First-principles data

* hydroxyl-terminated wurtzite ZnO(0001) with bridging OH at a surface density of 5.6 nm⁻², surface Zn atom (bonded to 4 O; 1.3 Å below the adsorbate-free surface's top heavy atom) beside intact adsorbed SiMe3(NMe2), coverage 0.92 per nm²: r2SCAN ΔSCF on r2SCAN+rVV10 geometries (remark: its lab check passed, but had no case like this; the slab has an unscreened polarization field; a bond of the surface opens) Zn 2p3/2 core-level shift from the substrate line (final-state part only) 0.16 eV